{"formula": "Hf2Zr5TaN8", "sg": "P1", "case": "C substituting for N (site 8 of 8), 1 in 16", "xc": "BEEF-vdW", "near-Fermi-level density of states (DOS, window half-width ≈ 0.4 eV) [states/eV per atom]": 0.278}
{"formula": "ScPt2Si2", "sg": "#129", "xc": "HSE06", "near-Fermi-level density of states (DOS, window half-width ≈ 0.4 eV) [states/eV per atom]": 0.340}
{"formula": "Na10AsPO8Te2", "sg": "#115", "xc": "r²SCAN", "calculated E_g [eV]": 3.1}
{"formula": "β-polonium", "case": "(10-11)-oriented surface, film 13.1 angstroms in thickness", "xc": "r²SCAN", "near-Fermi-level density of states (DOS, window half-width ≈ 0.2 eV) [states/eV per atom]": 0.530}